Sb2S3 (antimony trisulfide) (C2/m); PBE+D3(BJ); mean electron mass 0.23 electron masses
HfMoTe4 (P-6m2); r²SCAN; density of states within about 0.2 eV of the Fermi level 0.221 states/eV per atom